{"compound": "AgGaSiSe4", "space_group": "I-4", "method": "r2SCAN+rVV10", "E_f [eV per atom]": -0.52}